DFT (r2SCAN) run on KC6Sb3 (P-3m1) finished: formation energy = -0.1 eV/atom
DFT (r2SCAN) run on LaNi4Ru (Cmmm), (100) surface finished: workfunction = 3.9 eV
DFT (r2SCAN) run on Si7C7H9 (Cm), neutral Si vacancy defect, Si-rich finished: E_f = 0.2 eV
r2SCAN+D4 run on Lu4Hf3S12 (P-3) finished: cell volume per atom = 23 Å³ per atom
DFT (r2SCAN) run on Hf2TaW3 (P-3m1), (11-22) surface finished: E_surf = 2.6 J/m²
r2SCAN+rVV10 run on TlNdP2S7 (P21/c) finished: incompressibility = 30 GPa
r2SCAN+rVV10 run on GdIn17As6Se36 (P1) finished: formation energy = -0.6 eV/atom
r2SCAN with the RPA's correction run on Te2O5 (P21), neutral O vacancy defect finished: RPA-corrected E_f(V_O) = 1.04 eV
DFT (r2SCAN) run on NaBaTiTaO6 (F-43m), (1 0 0) slab finished: E_surf = 1.0 J/m²
hybrid DFT (HSE06) run on K6TeS2 (Immm) finished: cell volume per atom = 38 Å³ per atom
r2SCAN+rVV10 run on ThO(CO3) (Pmma) finished: formation energy = -2.7 eV/atom
r2SCAN+rVV10 run on CaYO2 (P4/mmm) finished: cell volume per atom = 14 Å³ per atom